DFT results

the Σ33 (714)[11-2] symmetric tilt grain boundary in fcc Rh by r²SCAN -> shortest Rh-Rh distance 2.34 Å